DFT results

Formula & Symmetry & Functional & Result & lab value \\
\hline
aluminum nitride (AlN) & - & GW (G0W0@r2SCAN) & calculated band gap 6.36 eV & band gap 6.2 eV (wurtzite, 298 K) \\
Sc$_2$InCl$_5$F$_2$ & C2/m, No. 12 & r2SCAN+rVV10 & crystal density 2.97 g/cm^3; formation energy ΔE$_{cp}$ relative to the most competing phases 21 meV atom⁻¹; cohesive energy E$_c$ 4.60 eV/atom & - \\
CaFeGe & P4/nmm & DFT (r2SCAN) & cell volume per atom 20.1 Å3/atom & - \\
Hg$_3$AsS$_4$Cl & R3m, No. 160 & r2SCAN+rVV10 & crystal density 5.90 g/cm^3; formation energy ΔE$_{cp}$ relative to the most competing phases 52 meV atom⁻¹; cohesive energy E$_c$ 2.40 eV/atom & - \\
orthorhombic GdCrO$_3$ & - & r2SCAN+U & formation energy per atom -3.17 eV/atom & - \\
cesium copper palladium bromide (Cs$_2$CuPdBr$_5$) & P4/mmm, No. 123 & r2SCAN+rVV10 & magnetization M 0.00 μ_B/atom & - \\
spinel Er$_2$MgSe$_4$ & - & r2SCAN+rVV10 & formation energy per atom -1.98 eV/atom & - \\
Cs$_2$K$_2$Ni$_3$In$_5$ intermetallic & P$\bar{3}$m1, No. 164 & DFT (r2SCAN) & cell volume per atom 43.1 Å3/atom & - \\